Calculated properties

compound  space group  case  theory  remark  result
amorphous Ga-Zn oxide (Ga:Zn = 5:1)  -  O atom (bonded to 3 Ga; 3.46 Å from the defect) at interstitial H (charge +1; as a hydroxyl; nearest metals Ga at 2.4 Å, Ga at 2.5 Å, Ga at 2.5 Å, Zn at 3.0 Å and Ga at 3.1 Å)  HSE06 on r2SCAN geometries  such values missed their lab check; a learned potential made the glass  C_Q (e²qQ/h) of ¹⁷O 6.53 MHz
monoclinic hafnium(IV) oxide  P21/c, No. 14  In-for-Hf substitution adjacent to a Zr-for-Hf substitution (In_Hf–Zr_Hf), charge 0, spin 1/2, about C1 symmetry, nucleus: O with 3 Hf at 2.16 to 2.25 Å and 1 In at 2.21 Å, 2.62 Å from the atom with the most spin  r2SCAN on HSE06 geometries  -  e²qQ/h for ¹⁷O -1.27 MHz; Voronoi spin population of the atom 0.023 electrons
elementary step Co(CO)3* → Co(CO)2* + CO* over the Si termination of CoSi2(111) in the presence of preadsorbed cobalt (2.7 atoms/nm²)  -  1.12 nm² cell  harmonic transition-state theory on RPBE//rev-vdW-DF2  -  log10 of the rate constant of the forward reaction in s⁻¹ at 200 °C 11.3; log10 of the rate constant of the forward reaction in s⁻¹ at 300 °C 11.6; log10 of the rate constant of the forward reaction in s⁻¹ at 400 °C 11.8
m-HfO2 (-111) slab in vacuum (P21/c, 6 cation layers)  -  with 2 H2O taken up on each face, doped with 2 Gd for Hf and 1 O vacancy per 44 Å² cell, dopants in the second cation layer  r2SCAN on r2SCAN+rVV10 geometries  not checked against measurements; sensitive to the arrangement of H  change in the vacuum level difference across the slab relative to the undoped slab (surface closer to the dopants minus surface farther away) -0.35 eV